First-principles data

According to DFT-PBE, Hg2Na4SbAs (Amm2) has a DOS near EF (about ±0.2 eV) of 0.330 states/eV per atom.

According to rev-vdW-DF2, Re2N3F3 (C2) (+0.75% [001] uniaxial strain) (remark: doubtful) has a DOS near EF (about ±0.2 eV) of 0.125 states/eV per atom.